Computed values

1. ZrHfTa3Co [I4/mmm]: GAM (remark: doubtful: it includes the strain energy of another functional's geometry) ZrHf4Co–ZrTa4Co mixing energy (P4/mmm endmembers as reference) 10.43 meV per atom